Computed values

gaseous TiCl2I⁻, triplet, anion of: dichloroiodotitanium; ωB97X-D3(BJ); zero-point energy: 0.071 eV
O absorbed interstitially just under the Al-terminated (001) surface of CuAl2 (θ phase), the most weakly bound atom of an adsorbed layer of 5.5 O atoms/nm² (4 per cell), with the others left on the surface, most stable site 2.15 to 4.3 Å deep; rev-vdW-DF2; height of O above the clean surface's top atoms: -3.66 Å; distance from O to the nearest Al: 1.87 Å; distance from O to the nearest other O of the layer: 5.86 Å; Bader charge of O: -1.83 e
the reaction SiBr3* → SiBr2* + Br* on Si-terminated Mo3Si(110); optB88-vdW//rev-vdW-DF2 (remark: not checked against measurements); reaction energy (each species adsorbed separately): 0.04 eV
amorphous InGaZnO4 generated with a cooling rate of 3 K/ps, 24 In atoms, defect-free, quenched sample 4; LAK on r²SCAN geometries (remark: such values missed their lab check, which had only other elements; a learned potential made the glass); mean size of the quadrupole coupling C_Q of ¹¹⁵In (over all): 213 MHz; mean size of the quadrupole coupling C_Q of ¹¹⁵In (over the 4 bonded to 5 O): 247 MHz; mean size of the quadrupole coupling C_Q of ¹¹⁵In (over the 20 bonded to 6 O): 206 MHz